Simulation summary

- silicon carbide (P6_3mc), primary Si recoil, 4H, one of the inequivalent sites, 4 bonds to C, 192-atom cell, T = 0 K, recoil ~3° off [0001], 3° off the vector to a bonded neighbor, impact parameter b = 0.1 Å for C lying 1.9 Å ahead, E_PKA = 61.6 eV, single run: RPBE on r²SCAN geometries (remark: not checked against measurements) energy stored in the relaxed damage 5.45 eV
- HfSiO4 (I41/amd), F on O's site next to P on Si's site, charge -4, C1 symmetry, local vibrational mode: the 2nd highest of 3, mostly of atoms other than the defect's P and F, in a phonon gap: HSE06 at r²SCAN's lattice (remark: its lab check passed, but had no case like this; may lie within the host's longitudinal optical band) harmonic wavenumber 711 cm-1
- a-In–Ga–Zn–O with cation ratio In:Ga:Zn = 3:2:1, O atom (bonded to 2 In and 1 Ga; to 2 In and 2 Ga without the defect; 1.74 Å from the defect) at an O vacancy (charge +2; the missing O was bonded to 2 In, 1 Ga and 1 Zn; nearest metals In at 2.3 Å, In at 2.3 Å, Ga at 2.3 Å, Zn at 2.4 Å and Ga at 3.6 Å): r2SCAN (remark: not checked against measurements; a learned potential made the glass; includes a lasting rearrangement of the glass; without the cell's charged background, about 0.2 eV higher per unit of positive charge; with the core hole its sign may differ) initial-state O 1s binding-energy shift (relative to its element's mean in the defect-free film) 0.56 eV, initial-state O 1s binding-energy shift (relative to the same atom without the defect) 0.64 eV
- W/o-Hf0.5Zr0.5O2/W stack in short circuit ((001)-oriented Pca2_1 film, (110)-oriented metal), 8 cation planes thick, ordered alloy, bcc W strained to fit the film, abrupt single-domain model, polarization counted from cubic fluorite, with Al in place of all the outermost cations and 1/2 O removed for each outermost cation at its top interface, at the top electrode: LDA on r²SCAN+rVV10 geometries (remark: the same calculation in r2SCAN+rVV10 missed its lab check; includes any change in the interface's bonding) change in the electron barrier on polarization switching (pointing away from the electrode minus toward it) 0.73 eV
- Sb_4 cluster on the clean InP(110) surface, most stable configuration found, no reaction with the surface: rev-vdW-DF2 (remark: the same calculation in r2SCAN+rVV10 missed its lab check) binding energy per atom against isolated adatoms (positive if bound) 0.77 eV, energy to detach one atom as an isolated adatom 1.59 eV, binding energy per atom against free atoms (positive if bound) 2.95 eV, energy to split into adsorbed clusters of 2 and 2 atoms 1.75 eV
- silver (Fm-3m), Cl_i center, lowest-energy site, Cl coordinated by 6 Ag, Cl from HCl with H2 released: r2SCAN (remark: not checked against measurements) solution energy (without zero-point energy) 3.01 eV, solution energy (with zero-point energy) 3.01 eV
- adsorbate-free monoclinic ZrO2(-111) surface, ordered monolayer of the phosphonic acid C11H26NO3P (R-PO(OH)2 → RPO3H* + H*, R = 11-aminoundecyl, H* on a surface anion): BEEF-vdW on rev-vdW-DF2 geometries (remark: this kind of calculation missed its lab check; at one density or more, a proton has passed between the heads, so the equation gives their average form; at one density or more, protons moved, so the layer isn't quite the equation's product) packing density with the lowest energy per molecule (out of 2.25 and 4.51) 2.25 molecules/nm²
- the aqueous cleavage of the Si-O bond of SiF2-O in the ring SiF2O(SiH2O)3 (a cluster model of SiO2) by H3PO4, 3 further explicit waters, etchant at 1 mol/L, associative path: B3LYP-D4/C-PCM (remark: this method missed its lab check) Gibbs energy rise at 25 °C (between the two points that set ωB97M-V's barrier) 53.1 kJ/mol
- bare NiSi (010) substrate (Pnma axes, b < a, c), surface Ni atom (bonded to 4 Si, and to C and Al of the adsorbate; 0.3 Å above the adsorbate-free surface's top heavy atom) beside intact adsorbed AlMe2(OiPr), surface coverage 0.44 nm⁻²: r²SCAN+rVV10 (remark: the thin slab distorts; the surface is metastable, as it has a lower form; at best metastable, as a reacted form is lower) shortest bond length Ni-Si 2.30 Å, longest bond length Ni-Si 2.40 Å, bond length Ni-C (to the adsorbate) 2.30 Å, bond length Ni-Al (to the adsorbate) 2.60 Å
- Cu (Fm-3m), solute Ge on the (111) surface, unreconstructed, with the A step (close-packed, with a square microfacet), on the vicinal (557) surface with terraces 12.4 Å wide, one Ge per 7.6 Å of step, with Ge as an adatom on the terrace, in an fcc hollow: PBEsol (remark: converged only to about 0.04 eV) change in the work function from the clean surface's -0.02 eV
- oxygen adatom layer on the aluminum-terminated Ni2Al3(10-11) surface, supercell area of 1.21 nm²: optB88-vdW//rev-vdW-DF2 (remark: not checked against measurements; the surface itself rearranges; may be far too high, as forms that rebuild the surface were set aside) mean formation energy per adsorbate (13.2 per nm², against O2(g)) -4.63 eV, mean formation energy per adsorbate (15.7 per nm², against O2(g)) -4.47 eV
- aqueous cleavage of the Si-Sb bond of SiF3-SbH2 (a cluster model of antimony-doped silicon) by water, associative mechanism, in pure water, 3 extra water molecules treated explicitly: LC-ωPBE-D3(BJ)/SMD//B3LYP-D4 (remark: this method missed its lab check) Gibbs energy of the reactant complex relative to the separated reactants (25 °C) 28.3 kJ/mol, Gibbs energy of the first transition state relative to the separated reactants (Si-O forms and H transfer, 25 °C) 59.6 kJ/mol, Gibbs energy of the first intermediate relative to the separated reactants (adduct, 25 °C) 11.1 kJ/mol, Gibbs energy of the second transition state relative to the separated reactants (Si-Sb breaks, 25 °C) 58.4 kJ/mol, Gibbs energy of the second intermediate relative to the separated reactants (with the bond broken and a new group on the center, 25 °C) 49.7 kJ/mol, Gibbs energy of the third transition state relative to the separated reactants (3 H transfers, 25 °C) 53.2 kJ/mol
- H-covered Ge(001)-2×1, reaction GeH2(g) + H* → GeH3* (insertion in a surface bond) at a surface Sn atom next to Ge, 2.56 nm² cell: r²SCAN+rVV10 length of the new Ge-Sn bond in the product 2.61 Å, length of the new Ge-H bond in the product 1.53 Å
- GaN(0001) surface with 3/4 of the topmost Ga atoms terminated by OH and the remaining 1/4 by H2O, N atom (in C5H16NSi, which has no bond to the surface; bonded to H, 2 C and Si; donating an H bond to O) of reacted SiMe3(NMe2) (turned into C5H16NSi (with H from the slab, with no bond to the surface)), surface coverage 0.95 nm⁻²: r²SCAN on r²SCAN+rVV10 geometries (remark: the slab has an unscreened polarization field; the surface is metastable, as it has a lower form; other products may be lower) Bader charge of N (ground state) -1.45 e, Bader charge of N (with the core hole, counting its charge) -1.32 e, adsorbate's gain of Bader electrons with the core hole (which overstates the charge transfer) 0.11
- a-GaZnO (Ga:Zn = 1:2), O atom (neighbours Zn at 1.95 Å (which has 4 O), Zn at 1.95 Å (4 O), Zn at 1.99 Å (3 O), Zn at 2.06 Å (4 O); 2.98 Å from the defect) at an O vacancy (charge 0; the missing O was bonded to 1 Ga and 2 Zn; nearest metals Zn at 1.3 Å, Ga at 1.6 Å, Zn at 1.7 Å, Zn at 3.4 Å and Ga at 3.5 Å), 1 eV broadening, energies calibrated against the measured ZnO peak: LAK with a full core hole on r²SCAN geometries (remark: such values missed their lab check; a learned potential made the glass) onset of the O K-edge absorption (where the cross-section reaches 0.25 Mb) 531.71 eV, centroid of the O K-edge absorption (over 528 to 548 eV) 538.84 eV, peak energy of the O K-edge absorption (1st of 3 peaks) 534.0 eV, peak energy of the O K-edge absorption (2nd of 3 peaks) 537.2 eV, peak energy of the O K-edge absorption (3rd of 3 peaks) 539.7 eV
- the reaction Ru(acac)3* → Ru(acac)2* + acac* on Al-terminated RuAl(100) precovered with 2.5 CH3 per nm², 1.61 nm² cell, acac: acetylacetonate: harmonic transition-state theory on rev-vdW-DF2 (remark: this method missed its lab check on clean surfaces' barriers; any barrier to entering the layer is left out; DFT didn't follow the whole path; may be too fast, as any rise to the separated fragments isn't counted) log10 of the reaction probability per collision from the gas (300 °C, if the layer doesn't block it) 0.0
- Rh(111) (clean surface), surface Rh atom (bonded to 9 Rh, and to C of the adsorbate; level with the adsorbate-free surface's top heavy atom) beside intact adsorbed RuCp2, surface coverage 1.01 nm⁻²: r²SCAN on r²SCAN+rVV10 geometries (remark: partly dissociated, with a bond stretched by over 18%; at best metastable, as a reacted form is lower) Bader charge of Rh (ground state) 0.06 e, Bader charge of Rh (with the core hole, counting its charge) -0.07 e
- beta-Ga2O3 (C2/m), C on O's site, charge -1, spin 1/2, on the O site with 3 Ga at a mean 1.87 Å, about Cs symmetry, nucleus: O with 3 Ga at 1.84 to 1.95 Å, 2.77 Å from the atom with the most spin: HSE06 principal ¹⁷O hyperfine value (smallest in size) -24.2 MHz, principal ¹⁷O hyperfine value (middle in size) -24.3 MHz, principal ¹⁷O hyperfine value (largest in size) -44.6 MHz, core-polarization part of the isotropic ¹⁷O hyperfine coupling 5.16 MHz
- H interstitial near the HfO2–Ge(001) interface, interface 1 (upper (001) face of Ge, against HfO2), 7.0 Å deep in Ge, 2 bonded Ge neighbours when charged +1, 1 when charged -1: HSE06 (remark: one site in one model) net spin moment (charge state 0) 1 μB, length of the H atom's shortest bond, to Ge (charge state 0) 1.656 Å, intrinsic atomic orbital (IAO) charge of the H atom (charge state 0) -0.07 e, largest Hirshfeld spin of one atom, on Ge (charge state 0) 0.25 μB
- titanium silicon carbide (P6_3/mmc), one O atom captured by the Ti monovacancy, minimum-energy site among the crystallographically distinct Ti positions: r²SCAN+rVV10 on rescaled r²SCAN geometries (remark: not checked against measurements; the lowest interstitial has a host atom off its site, which may take a high barrier to reach; the lone vacancy reconstructs, with one Si atom moved from its own site to a site of Ti) log10 of the vacancies per host atom needed to trap half of the O (100 °C) -19.3, log10 of the vacancies per host atom needed to trap half of the O (400 °C) -10.6, log10 of the vacancies per host atom needed to trap half of the O (800 °C) -6.6
- initially clean Al(100) after adsorption of 6.3 N atoms per nm², reaction NH3(g) → N(surface) + 3/2 H2(g), 1.27 nm² supercell: r²SCAN+rVV10 (remark: this method missed its lab check; a rebuilt layer, which a real surface needn't reach) mean reaction energy (from zero up to this coverage) -0.97 eV
- the reaction Ir(cod)(Cp)* + H* → Ir(cod)* + CpH* on Ir(211), cod: 1,5-cyclooctadiene: rev-vdW-DF2 (remark: this method puts whole depositions too far uphill; an adsorbate's ring lies on the surface, and has nearly left its metal) reaction energy (each species adsorbed separately) -1.60 eV
- free-standing GeO2(100) (α-PbO2-type parent phase, Pbcn, No. 60, thickness of 2 cation layers), indices based on a 4.3 × 5.3 × 4.8 Å unit cell, bare surfaces: LDA on r²SCAN+rVV10 geometries (remark: not checked against measurements) energy of the crystal that it was cut from relative to the bulk rutile (P42/mnm) phase 91.3 meV per cation
- amorphous In2O3, In atom (bonded to 6 O; 3.88 Å from the defect) at an O vacancy with one H 3.3 Å away (charge -1; as H on metal; the missing O was bonded to 3 In; the metals nearest to the vacant site are In at 1.4 Å, In at 1.9 Å, In at 2.3 Å, In at 3.1 Å and In at 3.8 Å): HSE06 on r²SCAN geometries (remark: such values missed their lab check, which had only other elements; a learned potential made the glass; metals trap two of the electrons, and in HSE06 such forms are almost never as stable as charge +1; the sign means little, as η is near 1) quadrupole coupling C_Q of ¹¹⁵In -160 MHz